Task: estimate the PET-OMat-S (machine-learned potential) result for Cd5ZnS5Te (Cm).
Answer: mean atomic volume 24.3 Å^3/atom

Task: estimate the r2SCAN meta-GGA result for Pb4SSe3 (R3m).
Answer: hole conductivity effective mass (directional harmonic mean) 0.598 m0

Task: estimate the r2SCAN meta-GGA result for GeSiC (P3m1, #156) (at 1.5 GPa).
Answer: electronic density of states near the Fermi level (within about 0.2 eV) 0.175 states/eV per atom, Drude ħω_p (rms average over x, y and z) 4.162 eV, bare in-plane plasma frequency ω<sub>p</sub>,ab 4.418 eV, c-axis Drude plasma frequency 3.596 eV, direction-averaged ρλ 21.75 10⁻¹⁶ Ω m² and product of resistivity and electron mean free path in the ab plane 20.11 10⁻¹⁶ Ω m²

Task: estimate the evGW0@r2SCAN result for B3 AlSb (+2.25% shear strain between [110] and [001]).
Answer: calculated band gap 1.87 eV
As measured, unstrained AlSb (zincblende, F-43m) has a band gap of 1.6 eV (0 K).